Calculated properties

Crystal, Space group, Case, Method, Remark, Result
CoErIn₅, No. 123, "Cu atom occupying a Co lattice site (Cu_Co), site fraction 1/4", DFT-r2SCAN, doubtful: it includes the strain energy of another functional's geometry, substitution energy 0.1 eV
C₅Ta₂WZr₂, No. 12, "neutral C vacancy (V_C) (next to 2 Ta and 4 Zr), supercell of 30 atoms", DFT-r2SCAN, -, mean outward shift of the defect site's first shell of neighbours 0.073 Å; largest shift of a host atom 0.160 Å
HfS₂Se₂Ta, No. 8, "2D sheet, number of layers: 1", r2SCAN+D3(BJ), -, computed band gap 0.0 eV
Al₇Ga₆SiSr₂, No. 1, middle impurity pair, r2SCAN+SOC, -, density of states within about 0.4 eV of the Fermi level 0.248 states/eV per atom
GaIn₂P₂Sb, No. 119, "(100) slab, 6.3-Å-thick slab", HISS, -, ionization energy 5.1 eV
HgRb₆S₄, No. 186, "Tl atom occupying a Hg lattice site (Tl_Hg), site fraction 1/4", DFT-PBEsol, "doubtful: the moment doesn't fit the electron count, so bands are partly filled on this k-mesh", net spin moment of the cell 0.778 μB; largest spin moment on one atom 0.129 μB
1T-HfSe2, P-3m1, "sheet, 2 layers", rev-vdW-DF2, -, hole mass (harmonic mean over directions) 0.177 m_e
La₈PSn₅, No. 82, "Pb atom occupying a Sn lattice site (Pb_Sn) (site 1 of 2), site fraction 1/10", r2SCAN+SOC, -, density of states within about 0.4 eV of the Fermi level 0.666 states/eV per atom